Compound & Symmetry & System & Functional & Result & measured \\
\hline
PdSnF6 & R-3 & - & r²SCAN & electronic DOS in a window of about ±0.2 eV centered on the Fermi energy 0.899 states/eV per atom & - \\
AlB2-type ZrB2 & - & +2.25% shear strain between [11-20] and [1-100] & r²SCAN & electronic DOS in a window of about ±0.2 eV centered on the Fermi energy 0.098 states/eV per atom; strain energy 4.314 meV atom⁻¹; shear stress σs 5.964 GPa & - \\
Ca2Rh3As & R-3m & +0.5% biaxial strain in the (0001) plane & TPSS & electronic DOS in a window of about ±0.2 eV centered on the Fermi energy 0.529 states/eV per atom & - \\
Mn5Ga & Cmmm & - & WC & electronic DOS in a window of about ±0.2 eV centered on the Fermi energy 0.997 states/eV per atom; spin polarization near the Fermi level 37.60 %; maximum site-projected spin moment 2.494 Bohr magnetons & - \\
TaMoN2 & Pmn2_1 & - & rMS-RPBEl & electronic DOS in a window of about ±0.2 eV centered on the Fermi energy 0.511 states/eV per atom & - \\
MgPb5 & P-62m & - & TM & electronic DOS in a window of about ±0.2 eV centered on the Fermi energy 0.534 states/eV per atom & - \\
MoCu4Al3 & P4/mmm & on the lattice of MoRu4Al3 & HSE06 & electronic DOS in a window of about ±0.2 eV centered on the Fermi energy 0.262 states/eV per atom; spin polarization near the Fermi level 22.91 %; maximum site-projected spin moment 1.404 Bohr magnetons & - \\
ZnAs2 & P-3m1 & on the lattice of HgAs2 & TASK & electronic DOS in a window of about ±0.2 eV centered on the Fermi energy 0.285 states/eV per atom; average Fermi velocity 9.059 10⁵ m/s & - \\
BaIr & P6_3/mmc & - & WC & electronic DOS in a window of about ±0.2 eV centered on the Fermi energy 0.422 states/eV per atom; average Fermi velocity 6.858 10⁵ m/s & - \\
ScPd2 & Fddd & - & HSE06 & electronic DOS in a window of about ±0.2 eV centered on the Fermi energy 0.361 states/eV per atom & - \\
SnWO5 & Amm2 & on the lattice of IrWO5 & r²SCAN & electronic DOS in a window of about ±0.2 eV centered on the Fermi energy 0.083 states/eV per atom & - \\
CdY2Ag & Fm-3m & - & SCAN & electronic DOS in a window of about ±0.2 eV centered on the Fermi energy 0.689 states/eV per atom; average Fermi velocity 4.822 10⁵ m/s & - \\
ScCu4Cd & F-43m & +2.4% biaxial strain in the (110) plane & LDA & electronic DOS in a window of about ±0.2 eV centered on the Fermi energy 0.496 states/eV per atom; strain energy 12.12 meV atom⁻¹; average in-plane stress (tensile positive) 5.621 GPa & - \\
Mn2PtB2 & Cmmm & - & LDA & electronic DOS in a window of about ±0.2 eV centered on the Fermi energy 0.785 states/eV per atom; spin polarization near the Fermi level -26.97 %; maximum site-projected spin moment 2.370 Bohr magnetons & - \\
TiBiS2 & P-6m2 & - & LDA (VWN) & electronic DOS in a window of about ±0.2 eV centered on the Fermi energy 0.790 states/eV per atom; average Fermi velocity 3.567 10⁵ m/s; maximum site-projected spin moment 0.001 Bohr magnetons & - \\
MgScCu & P-62m & on the lattice of MgScRh & PBEsol & electronic DOS in a window of about ±0.2 eV centered on the Fermi energy 0.947 states/eV per atom & - \\
HfAuZn2 & F-43m & - & WC & electronic DOS in a window of about ±0.2 eV centered on the Fermi energy 0.339 states/eV per atom; average Fermi velocity 6.950 10⁵ m/s & - \\
BaAg2Ga2 & I4/mmm & - & r2SCAN+SOC & electronic DOS in a window of about ±0.2 eV centered on the Fermi energy 0.501 states/eV per atom & - \\
NbTaAl6 & C2/m & - & vdW-DF-cx & electronic DOS in a window of about ±0.2 eV centered on the Fermi energy 0.161 states/eV per atom & - \\
Pd3Ag & I4/mmm & - & r²SCAN & electronic DOS in a window of about ±0.2 eV centered on the Fermi energy 1.292 states/eV per atom; average Fermi velocity 2.527 10⁵ m/s; Drude plasma energy ħω_p averaged over directions 4.853 eV; ab-plane unscreened plasma frequency 5.265 eV; ρ0λ averaged over transport directions 8.475 10⁻¹⁶ Ω m²; basal-plane resistivity scaling figure of merit (ρ0λ) 7.721 10⁻¹⁶ Ω m² & - \\
CuO & P4_2/mmc & - & r2SCAN+rVV10 & electronic DOS in a window of about ±0.2 eV centered on the Fermi energy 0.552 states/eV per atom; average Fermi velocity 2.975 10⁵ m/s & - \\
bcc Ba & - & - & PBEsol & electronic DOS in a window of about ±0.2 eV centered on the Fermi energy 1.284 states/eV per atom; average Fermi velocity 3.932 10⁵ m/s; shear modulus (VRH average) 6.43 GPa; E_VRH 15.61 GPa; C11 12.71 GPa; C12 7.26 GPa & shear modulus = 5 GPa, Young's modulus = 12.85 GPa (bcc (A2), 298 K), C11 = 12.6 GPa (single crystal), C12 = 8 GPa (single crystal) \\
VAu & P4/nmm & on the lattice of TiAu & r²SCAN & electronic DOS in a window of about ±0.2 eV centered on the Fermi energy 0.697 states/eV per atom; spin polarization near the Fermi level 20.54 %; maximum site-projected spin moment 0.993 Bohr magnetons; Drude plasma energy ħω_p averaged over directions 4.139 eV; ab-plane unscreened plasma frequency 4.470 eV; c-axis unscreened plasma energy 3.381 eV & - \\
Hf2TiSe3Te3 & P3m1 & at 2 GPa & HSE06+D3(BJ) & electronic DOS in a window of about ±0.2 eV centered on the Fermi energy 0.201 states/eV per atom & - \\